* PdAu3Sn6 (P21/c), (001) surface, 19.2 Å film: BEEF-vdW calculated bandgap 0.00 eV
* Cs4In2SeCl9 (Cm), far pair: SCAN0 (remark: doubtful: it includes the strain energy of another functional's geometry) pair interaction energy (negative = attractive) -0.702 eV